Computed values

Pb2TiVO6 (space group I4mm, #107) | r2SCAN+U | vanadium 3d occupation number per atom: 3.0 | occupied V 3d band center relative to the valence band maximum: -3.53 eV | oxygen 2p occupation number per atom: 4.9 | occupied O 2p band center relative to the valence band maximum: -3.66 eV
Gd4PdCd (space group F-43m, #216) | r2SCAN meta-GGA | gadolinium 5d occupation number per atom: 2.2 | normalized first moment of the occupied Gd 5d projected density of states about EF: -1.50 eV | gadolinium 4f occupation number per atom: 7.0 | normalized first moment of the occupied Gd 4f projected density of states about EF: -5.68 eV | palladium 4d occupation number per atom: 9.2 | normalized first moment of the occupied Pd 4d projected density of states about EF: -3.80 eV
CaPtCuGa2 (space group I-4m2, #119) | r2SCAN meta-GGA | platinum 5d occupation number per atom: 9.1 | normalized first moment of the occupied Pt 5d projected density of states about EF: -3.62 eV | copper 3d occupation number per atom: 9.7 | normalized first moment of the occupied Cu 3d projected density of states about EF: -3.19 eV | gallium 4s occupation number per atom: 1.3 | normalized first moment of the occupied Ga 4s projected density of states about EF: -6.84 eV
Li3PuTi2Se6 (space group C2/m) | r2SCAN meta-GGA | plutonium 6d occupation number per atom: 2.2 | plutonium 5f occupation number per atom: 5.4 | normalized first moment of the occupied Pu 5f projected density of states about EF: -0.94 eV | titanium 3d occupation number per atom: 2.6 | normalized first moment of the occupied Ti 3d projected density of states about EF: -2.38 eV | selenium 4p occupation number per atom: 4.8
C9H10N4O3 (space group P-1, #2) | r2SCAN+rVV10 | nitrogen 2p occupation number per atom: 3.5 | occupied N 2p band center relative to the valence band maximum: -3.79 eV
Eu6NpO12 (space group R-3, #148) | r2SCAN meta-GGA | neptunium 5f occupation number per atom: 3.6 | occupied Np 5f band center relative to the valence band maximum: -2.08 eV | oxygen 2p occupation number per atom: 4.7 | occupied O 2p band center relative to the valence band maximum: -2.63 eV
Cs2Li3GaO4 (space group Ibam) | r2SCAN meta-GGA | cesium 5p occupation number per atom: 5.9 | occupied Cs 5p band center relative to the valence band maximum: -7.52 eV | gallium 4s occupation number per atom: 0.5 | occupied Ga 4s band center relative to the valence band maximum: -4.26 eV | gallium 4p occupation number per atom: 0.9 | occupied Ga 4p band center relative to the valence band maximum: -2.25 eV
La3MgNi3 (space group Cmcm) | r2SCAN meta-GGA | lanthanum 5d occupation number per atom: 2.5 | normalized first moment of the occupied La 5d projected density of states about EF: -1.89 eV | lanthanum 4f occupation number per atom: 0.2 | normalized first moment of the occupied La 4f projected density of states about EF: -1.50 eV | nickel 3d occupation number per atom: 8.9 | normalized first moment of the occupied Ni 3d projected density of states about EF: -1.80 eV
Cs4Mo5O15(P2O7) (space group C2221, #20) | r2SCAN meta-GGA | cesium 5p occupation number per atom: 6.0 | occupied Cs 5p band center relative to the valence band maximum: -5.53 eV | molybdenum 4d occupation number per atom: 3.4 | occupied Mo 4d band center relative to the valence band maximum: -3.56 eV | phosphorus 3p occupation number per atom: 1.1 | occupied P 3p band center relative to the valence band maximum: -5.12 eV
Na3BaSr2Sb3 (space group Amm2, #38) | r2SCAN+rVV10 | barium 5p occupation number per atom: 6.0 | occupied Ba 5p band center relative to the valence band maximum: -13.43 eV | antimony 5s occupation number per atom: 1.8 | occupied Sb 5s band center relative to the valence band maximum: -7.97 eV | antimony 5p occupation number per atom: 4.9 | occupied Sb 5p band center relative to the valence band maximum: -1.08 eV
C13H11CdNO7 (space group P-1) | r2SCAN+rVV10 | carbon 2p occupation number per atom: 2.6 | occupied C 2p band center relative to the valence band maximum: -5.19 eV | oxygen 2p occupation number per atom: 4.9 | occupied O 2p band center relative to the valence band maximum: -3.63 eV
YRuCuGe2 (space group I-4m2) | r2SCAN meta-GGA | yttrium 4d occupation number per atom: 2.1 | normalized first moment of the occupied Y 4d projected density of states about EF: -2.72 eV | ruthenium 4d occupation number per atom: 7.6 | normalized first moment of the occupied Ru 4d projected density of states about EF: -2.42 eV | copper 3d occupation number per atom: 9.7 | normalized first moment of the occupied Cu 3d projected density of states about EF: -3.71 eV
Ca2IrInN (space group P4/mmm) | r2SCAN meta-GGA | nitrogen 2p occupation number per atom: 4.3 | normalized first moment of the occupied N 2p projected density of states about EF: -5.33 eV
Sr3GaP3 (space group Cmce, #64) | r2SCAN+rVV10 | gallium 4s occupation number per atom: 1.0 | occupied Ga 4s band center relative to the valence band maximum: -7.29 eV | gallium 4p occupation number per atom: 2.0 | phosphorus 3p occupation number per atom: 4.5 | occupied P 3p band center relative to the valence band maximum: -1.50 eV
Sr2RhNbO6 (space group R-3, #148) | r2SCAN meta-GGA | rhodium 4d occupation number per atom: 7.2 | occupied Rh 4d band center relative to the valence band maximum: -2.68 eV | niobium 4d occupation number per atom: 2.7 | occupied Nb 4d band center relative to the valence band maximum: -5.12 eV | oxygen 2p occupation number per atom: 5.0 | occupied O 2p band center relative to the valence band maximum: -3.78 eV
CeAuCd (space group P-62m) | r2SCAN meta-GGA | cerium 5d occupation number per atom: 2.4 | normalized first moment of the occupied Ce 5d projected density of states about EF: -2.22 eV | cerium 4f occupation number per atom: 1.2 | normalized first moment of the occupied Ce 4f projected density of states about EF: -0.34 eV | gold 5d occupation number per atom: 9.6 | normalized first moment of the occupied Au 5d projected density of states about EF: -4.97 eV
Pd8AgAs2 (space group C2/m, #12) | r2SCAN meta-GGA | arsenic 4p occupation number per atom: 3.3 | normalized first moment of the occupied As 4p projected density of states about EF: -5.18 eV
Hf4AlC2S (space group P-6m2) | r2SCAN meta-GGA | sulfur 3p occupation number per atom: 4.6 | normalized first moment of the occupied S 3p projected density of states about EF: -5.48 eV
Ni3Cr(PO4)4 (space group Pm, #6) | r2SCAN+U | oxygen 2p occupation number per atom: 5.0 | normalized first moment of the occupied O 2p projected density of states about EF: -3.47 eV
La2PtSi (space group Amm2, #38) | r2SCAN meta-GGA | silicon 3p occupation number per atom: 3.0 | normalized first moment of the occupied Si 3p projected density of states about EF: -2.08 eV
Ga2PaBr6 (space group R-3, #148) | r2SCAN+rVV10 | gallium 4s occupation number per atom: 2.0 | occupied Ga 4s band center relative to the valence band maximum: -4.44 eV | gallium 4p occupation number per atom: 0.8 | protactinium 6d occupation number per atom: 2.3 | protactinium 5f occupation number per atom: 1.8 | occupied Pa 5f band center relative to the valence band maximum: -1.33 eV
UB2C (space group R-3m, #166) | r2SCAN meta-GGA | carbon 2p occupation number per atom: 3.1 | normalized first moment of the occupied C 2p projected density of states about EF: -5.07 eV
Zr5CuSb3 (space group P63/mcm, #193) | r2SCAN meta-GGA | zirconium 4d occupation number per atom: 3.3 | normalized first moment of the occupied Zr 4d projected density of states about EF: -2.05 eV | copper 3d occupation number per atom: 9.6 | normalized first moment of the occupied Cu 3d projected density of states about EF: -3.37 eV | antimony 5s occupation number per atom: 1.5 | normalized first moment of the occupied Sb 5s projected density of states about EF: -10.33 eV
Sr3Zn3Ga2 (space group Cmcm, #63) | r2SCAN meta-GGA | zinc 3d occupation number per atom: 10 | normalized first moment of the occupied Zn 3d projected density of states about EF: -7.27 eV | gallium 4s occupation number per atom: 1.7 | normalized first moment of the occupied Ga 4s projected density of states about EF: -5.97 eV | gallium 4p occupation number per atom: 3.4 | normalized first moment of the occupied Ga 4p projected density of states about EF: -1.71 eV
NiZr2S4 (space group Fd-3m, #227) | r2SCAN meta-GGA | nickel 3d occupation number per atom: 8.9 | normalized first moment of the occupied Ni 3d projected density of states about EF: -1.11 eV | zirconium 4d occupation number per atom: 2.7 | sulfur 3p occupation number per atom: 4.6 | normalized first moment of the occupied S 3p projected density of states about EF: -4.20 eV
NaNi(SO4)F·2H2O (space group P21/m, #11) | r2SCAN+U | oxygen 2p occupation number per atom: 5.0 | occupied O 2p band center relative to the valence band maximum: -3.42 eV | fluorine 2p occupation number per atom: 5.8 | occupied F 2p band center relative to the valence band maximum: -3.07 eV
MnFeGa12 (space group Pm, #6) | r2SCAN meta-GGA | manganese 3d occupation number per atom: 5.8 | normalized first moment of the occupied Mn 3d projected density of states about EF: -2.46 eV | iron 3d occupation number per atom: 6.9 | normalized first moment of the occupied Fe 3d projected density of states about EF: -2.22 eV | gallium 4s occupation number per atom: 1.1 | normalized first moment of the occupied Ga 4s projected density of states about EF: -6.07 eV
AgSbF6 (silver(I) hexafluoroantimonate) (space group P42/mcm, #132) | r2SCAN meta-GGA | fluorine 2p occupation number per atom: 5.6 | occupied F 2p band center relative to the valence band maximum: -4.05 eV
β-Cu2V2O7 (space group C2/c) | r2SCAN meta-GGA | copper 3d occupation number per atom: 9.1 | occupied Cu 3d band center relative to the valence band maximum: -1.91 eV | vanadium 3d occupation number per atom: 2.9 | occupied V 3d band center relative to the valence band maximum: -3.83 eV | oxygen 2p occupation number per atom: 4.9 | occupied O 2p band center relative to the valence band maximum: -3.15 eV
V2RuN (space group R3m) | r2SCAN meta-GGA | vanadium 3d occupation number per atom: 3.7 | normalized first moment of the occupied V 3d projected density of states about EF: -2.70 eV | ruthenium 4d occupation number per atom: 7.2 | normalized first moment of the occupied Ru 4d projected density of states about EF: -2.72 eV | nitrogen 2p occupation number per atom: 4.1 | normalized first moment of the occupied N 2p projected density of states about EF: -6.64 eV
Bi6HfO8(PO4)2 (space group C2, #5) | r2SCAN meta-GGA | bismuth 6s occupation number per atom: 1.8 | occupied Bi 6s band center relative to the valence band maximum: -7.92 eV | bismuth 6p occupation number per atom: 1.3 | occupied Bi 6p band center relative to the valence band maximum: -3.30 eV | hafnium 5d occupation number per atom: 1.8 | occupied Hf 5d band center relative to the valence band maximum: -3.93 eV
ScHfPdCu (space group F-43m, #216) | r2SCAN meta-GGA | copper 3d occupation number per atom: 9.7 | normalized first moment of the occupied Cu 3d projected density of states about EF: -3.43 eV